First-principles data

[SevenNet-l3i5+D3(BJ) (machine-learned potential)] NaLaZr2O6 [I-42m]: lowest zone-center optical phonon frequency (negative if imaginary) = -129.6 cm⁻¹
[r²SCAN+rVV10] WSTe [R3m], +0.5% biaxial strain in the (0001) plane: strain energy = 0.706 meV per atom, mean in-plane normal stress in the tension-positive convention = 1.085 GPa
[PBEsol] ordered Ta0.5Nb0.5C [#187], sheared by +1.5% between the [11-20] and [1-100] axes: ⟨dNN⟩ = 2.250 Å, minimum first-shell distance around C = 2.248 Å, longest C–X distance (X = first-shell neighbor) = 2.265 Å
[r2SCAN] Cu2KSe2 [#139], at 1.5 GPa: density of electronic states g(E) within roughly 0.2 eV on either side of the Fermi level = 0.562 states/eV per atom
[MACE-MPA-0 (machine-learned potential)] NbTiBa2O6 [#123] (remark: without LO-TO splitting): highest phonon wavenumber at q = 0 (without LO–TO splitting) = 463 cm⁻¹
[GFN1-xTB (tight binding)] TiSi7C8 [#156], -3% biaxial strain parallel to (0001): strain energy = 30.87 meV per atom, mean in-plane normal stress in the tension-positive convention = -15.19 GPa
[PBEsol] Ta3Se4 [#12] (remark: doubtful: it includes the strain energy of another functional's geometry): enthalpy of formation = -0.70 eV/atom
[PBE+D3(BJ)] In2Ga2AlP5 [R3m], at 0.5 GPa: average volume per atom = 22.3 Å3/atom
[RPBE] wurtzite indium nitride [#186] (remark: doubtful: the gap is so narrow that the bands may be crossed or inverted): computed smallest direct gap = 0.016 eV; vs measured: band gap = 0.7 eV (wurtzite, 298 K, approximate)
[revPBE] ordered In0.5Al0.5Bi [#115], +0.8% biaxial strain parallel to (001): average volume per atom = 37.6 Å3/atom
[PBEsol] Ga4NPAs2 [#82], -1% biaxial strain parallel to (001): perpendicular strain ε⊥ along the (001) normal = 0.981 %
[HSE06] MgCl2 [Ibam]: computed bandgap energy = 6.36 eV; vs measured: MgCl2 (R-3m): band gap = 9.2 eV
[LDA] Fe2GaAs [P21], -1% biaxial strain in the (001) plane: density of electronic states g(E) within roughly 0.2 eV on either side of the Fermi level = 1.089 states/eV per atom, strain energy = 2.416 meV per atom, mean in-plane normal stress in the tension-positive convention = -3.307 GPa
[r2SCAN] Ta3WN2 [#44]: average volume per atom = 12.9 Å3/atom
[PBE0@PBE] CaMg2PBi [#156], +3.6% biaxial strain parallel to (11-20): computed smallest direct gap = 1.403 eV
[PBEsol] WMgCu2O6 [#146]: enthalpy of formation = -1.62 eV/atom